Simulation summary

| Compound | Symmetry | System | Method | Remark | Result |
|---|---|---|---|---|---|
| intermetallic Mg5InY8Ga2 | #123 | intermediate pair | DFT-HSE06 | doubtful: it includes the strain energy of another functional's geometry | pair binding energy (negative = bound) 0.050 eV |
| lithium tantalum niobium oxide LiTaNb2O8 | #2 | - | DFT-PBEsol | - | heat of formation -2.74 eV/atom |
| alpha-RhBi2 | - | (001) facet, 12.3 Å thick layer | r2SCAN+D3(BJ)-ATM | - | γ_surf 0.95 J m-2 |
| CdSiN2 | #33 | (010) facet, 13.3 Å thick layer | HISS | - | calculated electronic band gap 3.32 eV |
| nickel cobalt sulfide | #227 | - | PBEsol+DMFT | - | largest paramagnetic-state d-shell local moment at long times 0.125 Bohr magnetons; largest equal-time local magnetic moment of any d shell 1.347 Bohr magnetons |
| IrS2O8 | #12 | fluorine-on-oxygen substitution (F_O) (site 1 of 3), substitution level 1/24 | r2SCAN+D3(BJ) | - | total spin moment ms of the cell 2 Bohr magnetons; largest on-site spin moment 0.421 Bohr magnetons |
| tantalum nickel phosphide Ta5Ni4P4 | #2 | neutral tantalum monovacancy (V_Ta) (11-fold site), 26-atom host supercell | DFT-PBEsol | - | DOS within ~0.4 eV of EF 0.499 states/eV per atom |
| sodium tetraiodoaluminate | #82 | (100) facet, 14.3 Å thick layer | DFT-HSE06 | - | calculated electronic band gap 4.84 eV |